{"compound": "Sr3In2P4", "space_group": "C2/c", "method": "Boltzmann equation in r²SCAN", "share of the lattice thermal conductivity that is tunnelling between modes at 300 K by the Boltzmann equation in r2SCAN [%]": 16.26, "ratio of the best direction's lattice thermal conductivity to the worst's at 300 K by the Boltzmann equation in r2SCAN": 1.26, "lattice thermal conductivity in its worst direction at 300 K by the Boltzmann equation in r2SCAN [W/(m K)]": 1.07, "mean width of the phonons, as a share of their frequency, at 300 K by the Boltzmann equation in r2SCAN [%]": 2.97, "mean lattice thermal conductivity in r2SCAN at 300 K [W/(m K)]": 1.18}
{"compound": "scandium monotelluride", "space_group": "Fm-3m", "method": "r²SCAN+rVV10", "shear modulus [GPa]": 34, "Young's modulus [GPa]": 87}
{"compound": "KMn4Se8", "space_group": "R-3m", "method": "r2SCAN meta-GGA", "density [g/cm³]": 4.02, "energy above competing phases [meV/atom]": 1, "cohesive energy [eV/atom]": 3.42, "states at Fermi level [per eV per atom]": 0.37}
{"compound": "aluminum niobate", "space_group": "P2/c", "method": "HSE06 hybrid DFT", "static permittivity": 21.8, "experimental value": "AlNbO4 (C2/m): static permittivity 12 (ceramic, microwave frequency)"}
{"compound": "Cu3SbTe4", "space_group": "C2/m", "method": "r²SCAN+rVV10, from the optical spectrum", "plasma energy of the free electrons [eV]": 4.36}
{"compound": "CaTe3O8", "space_group": "P4_2/m", "method": "r2SCAN meta-GGA", "net moment [μB/atom]": 0.00}
{"compound": "calcium bismuth tantalate", "space_group": "Cmc2_1", "system": "(100) surface", "method": "r2SCAN meta-GGA", "surface energy [J/m2]": 0.84}
{"compound": "niningerite (magnesium sulfide)", "method": "r²SCAN+rVV10", "shear modulus [GPa]": 59, "Young's modulus [GPa]": 143}
{"compound": "columbite calcium metaniobate", "system": "(311) surface", "method": "DFT (PBEsol)", "surface energy [J/m2]": 0.88}
{"compound": "PrPd2O4", "space_group": "I41/a", "method": "r²SCAN, from the optical spectrum", "plasma energy of the free electrons [eV]": 2.24}
{"compound": "CoOsS4", "space_group": "P2_1/c", "method": "r2SCAN meta-GGA", "depth of absorption at 30.4 nm by TDDFT [nm]": 41.7, "depth of absorption at 58.4 nm by TDDFT [nm]": 6.9, "reflectance at 30.4 nm by TDDFT [%]": 0.71, "reflectance at 58.4 nm by TDDFT [%]": 33.2}
{"compound": "Ti5InSb2", "space_group": "I4/mcm", "method": "r2SCAN meta-GGA", "volume [Å³/atom]": 18.6}
{"compound": "NaIrP", "space_group": "P4/nmm", "method": "r2SCAN meta-GGA", "volume [Å³/atom]": 17.7}
{"compound": "Zr3Zn3C", "space_group": "Fd-3m", "method": "r2SCAN meta-GGA", "shear modulus [GPa]": 84, "Young's modulus [GPa]": 208}
{"compound": "Zr8C3O2", "space_group": "C2/m", "method": "r2SCAN meta-GGA", "spread of the superconducting gap over the Fermi surface in r2SCAN [%]": 22, "coherence length without defects in r2SCAN [nm]": 116, "London penetration depth without defects in r2SCAN [nm]": 98, "product of λ and the phonons' mean square energy in r2SCAN [meV²]": 511, "logarithmic mean energy of the phonons that couple [meV]": 22.9}
{"compound": "ThRhCd2", "space_group": "Cmcm", "system": "(130) surface", "method": "r2SCAN meta-GGA", "surface energy [J/m2]": 1.17}
{"compound": "HfTaSe", "space_group": "P4/nmm", "method": "r²SCAN+rVV10", "bulk modulus [GPa]": 79}
{"compound": "SmZnSn", "space_group": "P6_3/mmc", "method": "r2SCAN meta-GGA", "density [g/cm³]": 7.72, "energy above competing phases [meV/atom]": -82, "states at Fermi level [per eV per atom]": 0.17}
{"compound": "zirconium monotelluride", "space_group": "P-6m2", "method": "r²SCAN+rVV10", "density [g/cm³]": 7.58, "energy above competing phases [meV/atom]": -52, "cohesive energy [eV/atom]": 5.32, "states at Fermi level [per eV per atom]": 0.12}
{"compound": "Sc2TeS2", "space_group": "Fddd", "method": "HSE06 hybrid DFT", "theoretical least direct gap [eV]": 0.68}
{"compound": "BaPt2SnBi", "space_group": "P2_1/m", "method": "r2SCAN meta-GGA", "shear modulus [GPa]": 23, "Young's modulus [GPa]": 63}
{"compound": "Pd4Cu3", "space_group": "C2/m", "method": "r²SCAN, from the Fermi surface", "mean plasma frequency [eV]": 4.01}
{"compound": "In4SbS8", "space_group": "F-43m", "system": "(100) surface", "method": "r²SCAN+rVV10", "work function [eV]": 5.87}
{"compound": "GeSeS", "space_group": "P2_1/c", "method": "Boltzmann equation in r²SCAN+D4", "share of the lattice thermal conductivity that is tunnelling between modes at 300 K by the Boltzmann equation in r2SCAN [%]": 3.00, "mean lattice thermal conductivity at 300 K by the Boltzmann equation in r2SCAN [W/(m K)]": 2.37, "mean width of the phonons, as a share of their frequency, in r2SCAN with dispersion forces at 300 K [%]": 1.1, "lattice thermal conductivity in its worst direction at 300 K by the Boltzmann equation in r2SCAN [W/(m K)]": 0.93, "ratio of the lattice thermal conductivity in r2SCAN with dispersion forces at 300 K in the best direction to that in the worst": 4.2}